Calculated properties

At the r2SCAN with half a core hole level, a hydroxyl's O at interstitial H (charge +1) in underdense amorphous InGaZnO₄ of density 4.75 g/cm³ (remark: such values missed their lab check; a learned potential made the glass; some sites aren't minima in HSE06; some sites include a lasting rearrangement of the glass) shows a ΔE_onset at the O K absorption edge (same atom, with defect minus without), mean over 33 sites of 2.19 eV, a shift of the O K-edge absorption threshold with respect to the same atom in the absence of the defect, minimum across 33 sites of 1.38 eV, an O K-edge absorption onset shift relative to the same atom without the defect, maximum over 33 sites of 3.21 eV, a 1σ dispersion of the change in onset position of the oxygen K absorption edge over 33 sites of 0.44 eV, a site-averaged O K-edge onset shift ΔE_onset for O bonded to 1 Ga and 1 Zn (4 sites, relative to the same atom in the defect-free cell) of 1.95 eV and a per-atom defect-induced shift of the O K-edge onset, averaged over the 4 O sites coordinated by 2 In of 2.11 eV.
According to LDA on r2SCAN+rVV10 geometries, an MFM capacitor at V = 0 (film: Pca21 Hf₀.₅Zr₀.₅O₂ (001), both electrodes: TaN (111) with Ta termination) (8 cation planes thick, ordered alloy, rock-salt TaN strained to fit the film, abrupt single-domain model, polarization counted from cubic fluorite, with 1/2 H added for each outermost cation at its top interface) (remark: not checked against measurements; an electrode reconstructed) has a change in mean electron barrier of both interfaces on polarization reversal (P_up − P_down) of -0.31 eV and an excess energy of the P↑ state over the P↓ state of -0.16 J m-2.
According to r2SCAN+rVV10, the reaction Si-O + H2 → Si-H + H-O of one molecule with one Si-O bond in Si₄O₅N₂ with an amorphous structure (one bond picked for low TS energy, r = 1.69 Å, attacked Si coordination: 3 N + 1 O, leaving O coordination: 2 Si, angle at leaving atom: 94°) (remark: not checked against measurements; a learned potential made the glass) has an E(pre-reaction complex) − E(empty glass) − E(free molecule) of -0.07 eV.
According to HSE06 on r2SCAN geometries, a Zn atom (bonded to 4 O at 1.90 to 2.03 Å) (the lower in coupling of 2 such) in a-InGaZnO (In:Ga:Zn = 1:1:2) (undefected host, quenched structure no. 8) (remark: such values missed their lab check; a learned potential made the glass) has a nuclear quadrupole coupling constant C_Q of ⁶⁷Zn of -22.5 MHz.
At the harmonic transition-state theory on r2SCAN+rVV10//rev-vdW-DF2 level, the bond scission of adsorbed CHCHCCHCHCC that gives CHCHCCHCH* and C2* on the Al-terminated (100) surface of NiAl (remark: the same calculation in rev-vdW-DF2 missed its lab check on barriers) shows a lg(k_fwd/s⁻¹) at 200 °C of 0.3, a lg(k_fwd/s⁻¹) at 300 °C of 2.6, a lg(k_fwd/s⁻¹) at 400 °C of 4.3 and a log10 k_b (s⁻¹ per site, unit coverages) at 300 °C of 0.2.
At the HSE06 hybrid DFT level, a vacancy–Mg defect pair (VP–MgGa) in zinc-blende GaP (charge -1, spin 1/2, about Cs symmetry, nucleus: Ga with 3 P at 2.38 to 2.41 Å, with the most spin) shows a spin-up minus spin-down electron count in the atom's Voronoi cell of 0.374 electrons, a s-projected spin magnetization within the atom's PAW sphere of 0.117 electrons, a p-orbital spin population in the atom's PAW sphere of 0.179 electrons and an integrated d spin density inside the atomic PAW sphere of 0.001 electrons.
According to r2SCAN+rVV10, the etch step (*Ge)2GeF2 + HF(g) + HF(g) → (*Ge)GeF3 + *GeH + HF(g) (HF breaking the Ge-Ge back bond, with a second HF as the proton's relay; once the site has reacted with 1 HF) on Ge(111):H (1 H per top Ge) (cell area 1.25 nm²) (remark: its k-points omit Γ, so the gap may be too wide) has a lowest unoccupied energy level of the slab relative to vacuum after the reaction step and removal of any gaseous product of -3.97 eV.
According to TASK, a missing nitrogen atom with 2 added fluorine atoms near the interface of Si₃N₄ with the polar faces of GaN (GaN(0001̄)/a-Si₃N₄, N face, interface 2, distance 1.4 Å into a-Si₃N₄) (remark: one site in one model; one charge is only metastable; the glass itself may hold the carrier; the same calculation in HSE06 missed its lab check) has an E_t − E_v (+2/+1), GaN of 0.14 eV.